Simulation summary

* Mo2N in I41/amd, free-standing 1.19 nm thick (001) film, 18 atomic layers, 300 K, current along the more conductive in-plane <100> axis: DFT-r2SCAN (remark: not checked against measurements) ballistic-limit G/W (chemical potential shift Δμ = -0.2 eV) 12.2 G₀/nm, ballistic-limit G/W (chemical potential shift Δμ = -0.1 eV) 11.1 G₀/nm, ballistic-limit G/W (chemical potential shift Δμ = +0.1 eV) 10.3 G₀/nm, ballistic-limit G/W (chemical potential shift Δμ = +0.2 eV) 11.3 G₀/nm
* amorphous gallium-zinc oxide (1:2 Ga:Zn), O atom (bonded to 1 Ga and 2 Zn; 2.67 Å from the defect) at interstitial H (charge -1; as H on metal; nearest metals Zn at 1.6 Å, Zn at 1.7 Å, Ga at 2.5 Å, Zn at 2.9 Å and Zn at 2.9 Å): DFT-r2SCAN (remark: such values missed their lab check; a learned potential made the glass; usually not the lowest form at this charge; includes a lasting rearrangement of the glass) nuclear quadrupole coupling constant C_Q of ¹⁷O 5.08 MHz, quadrupolar asymmetry 0.79
* amorphous indium-gallium oxide (1:1 In:Ga), In atom (with a share of the trapped electrons; neighbours O at 2.09, 2.22, 2.24 and 2.27 Å; nearest metal Ga at 2.66 Å; 2.82 Å from the defect) at an O vacancy holding one H (charge -1; as H on metal; the missing O was bonded to 1 In and 2 Ga; nearest metals Ga at 2.0 Å, Ga at 2.2 Å, In at 2.3 Å, In at 2.8 Å and In at 3.5 Å): r2SCAN ΔSCF (remark: not checked against measurements; a learned potential made the glass; metals trap two of the electrons, and in HSE06 such forms are almost never as stable as charge +1; includes a lasting rearrangement of the glass; without the cell's charged background, about 0.2 eV higher per unit of positive charge) indium 3d core-level binding energy minus its mean value in the film without defects -0.27 eV
* rutile SnO2, Mn replacing Sn, charge 0, spin 3/2, about D2h symmetry, nucleus: Sn with 6 O at 2.05 to 2.09 Å, 3.67 Å from the atom with the most spin, mean of 4 alike: PBEsol on HSE06 geometries (remark: the isotropic part lacks core polarization) a_iso(¹¹⁹Sn) -11.6 MHz, axial component b of the tin-119 hyperfine tensor (A∥ = A_iso + 2b) -0.94 MHz
* the reaction SiH3CH3* → SiH2CH3* + H* on Si-terminated tetragonal MoSi2(112) precovered with 1.8 C6H6 per nm², 1.65 nm² cell: harmonic transition-state theory on r2SCAN+rVV10//rev-vdW-DF2 (remark: the same calculation in rev-vdW-DF2 missed its lab check on clean surfaces' barriers) log10 of the forward rate coefficient in s⁻¹ at 200 °C 6.1, log10 of the forward rate coefficient in s⁻¹ at 300 °C 7.0, log10 of the forward rate coefficient in s⁻¹ at 400 °C 7.7
* a Ga dangling bond (backed by three N) with added F near the interface of Si3N4 on the polar faces of GaN, 0.6 Å into the GaN from interface 1, the Ga face, (0001), of GaN against Si3N4: HISS (remark: one site in one model; the site was built around H, so may be tight; a lower structure may be missing; the passivant also bonds to other atoms; not checked against measurements) binding energy of F relative to a free F atom (positive if bound), charge state 0 before and after binding 6.31 eV, Eb vs. free F atom (EF = Ev + Eg/2 in GaN, > 0 if bound) 5.22 eV
* amorphous indium-zinc oxide (5:1 In:Zn), O atom (bonded to 3 In and 1 Zn; 3.07 Å from the defect) at an O vacancy holding two H (charge 0; as two H on metals; the missing O was bonded to 3 In; nearest metals In at 1.8 Å, In at 2.2 Å, In at 2.3 Å, In at 3.1 Å and In at 3.3 Å): LAK on r2SCAN geometries (remark: such values missed their lab check; a learned potential made the glass; includes a lasting rearrangement of the glass; the sign means little, as η is near 1) nuclear quadrupole coupling constant C_Q of ¹⁷O -2.78 MHz
* hydroxylated wurtzite ZnO(0001) (5.6 bridging OH/nm²), C atom (bonded to H and 2 C, and to Zn of the surface) of intact adsorbed acetylacetone (enol), coverage 0.92 per nm²: HSE06 ΔSCF on r2SCAN+rVV10 geometries (remark: the slab has an unscreened polarization field; the slab's own field lowers the top's lines by roughly 0.2 eV against the substrate's; at best metastable, as a reacted form is lower; a bond of the surface opens) C 1s BE (vs. E_vac of the adsorbate-free surface, one-point calibration to experiment) 287.26 eV
* the reaction CHCHCHCCHCH* → CHCHCCHCCH* + H* on Rh(100): r2SCAN+rVV10//rev-vdW-DF2 (remark: not checked against measurements) surface reaction energy ΔE, each adsorbate in its own cell -0.33 eV
* ion-pair dissociation of gaseous LaCl3(thf) by electron impact into LaCl2(thf)⁺ and Cl⁻, thf: tetrahydrofuran: B2GP-PLYP-D3(BJ)//ωB97X-D3(BJ) (remark: not checked against measurements) thermodynamic threshold energy at 0 K 7.01 eV
* CH3CH2I* → CH2CH2I* + H* on acac-precovered Mo(110) (2.3 acac/nm²), 1.75 nm² cell, acac: acetylacetonate: r2SCAN+rVV10//rev-vdW-DF2 (remark: the same calculation in rev-vdW-DF2 missed its lab check on clean surfaces' barriers; the layer has a lower arrangement that the search missed; the path may rise further; any barrier to entering the layer is left out; only an estimate, as no saddle converged; a reactant or product has no intact minimum; further bonds break past the saddle) transition-state energy referenced to the vapour-phase reactant -0.93 eV
* aluminum nitride AlN in F-43m, cleavage fracture on (100) planes, cut between atomic planes 1.09 Å apart, with N outermost on one side and Al on the other: PBEsol on rescaled r2SCAN geometries (remark: not checked against measurements; may depend on the slab's thickness) relaxed work of separation W_sep in the 1×1 surface cell (both surfaces combined) 11.19 J m⁻², rigid W_sep (both faces together, unrelaxed) 11.52 J m⁻²
* dissociation SiH2I2* → SiHI2* + H* on the mixed Ru/Si-terminated RuSi(110) surface (CsCl structure) precovered with 6.2 CO per nm², 0.97 nm² cell: harmonic transition-state theory on rev-vdW-DF2 (remark: this method missed its lab check on clean surfaces' barriers) log10 of the reverse rate coefficient in s⁻¹ per surface site at 300 °C, for unit coverages of the reacting species 4.0, log10 of the reactive uptake coefficient at 300 °C, excluding site blocking by the layer -0.3
* the reaction CH3N* → CH2N* + H* on Al-terminated Ni2Al3(10-11): harmonic transition-state theory on RPBE//rev-vdW-DF2 log10 of the forward rate coefficient in s⁻¹ at 200 °C 6.1, log10 of the forward rate coefficient in s⁻¹ at 300 °C 7.2, log10 of the forward rate coefficient in s⁻¹ at 400 °C 8.0, log10 of the reverse rate coefficient in s⁻¹ per surface site at 300 °C, for unit coverages of the reacting species 7.2
* m-HfO2, Zr replacing Hf: DFT-HSE06 (remark: less sure for a partly filled d or f shell; the host's gap may be too narrow) (−1/0) thermodynamic transition level below the conduction band edge 0.15 eV
* gas-phase reaction Cu(OEt) → Cu + OEt: a collision-limit estimate on CCSD(T)//PBE0-D3(BJ) (remark: not checked against measurements; the program warned about an electronic state) upper-bound log10 k(p→∞) at 200 °C, with k in s⁻¹ -12.9, upper-bound log10 k(p→∞) at 300 °C, with k in s⁻¹ -7.8, upper-bound log10 k(p→∞) at 400 °C, with k in s⁻¹ -4.2